Computed values

Cu1 F3 (space group R$\bar{3}$c); DFT (LDA); ΔH$_{f}$ -1.53 eV atom⁻¹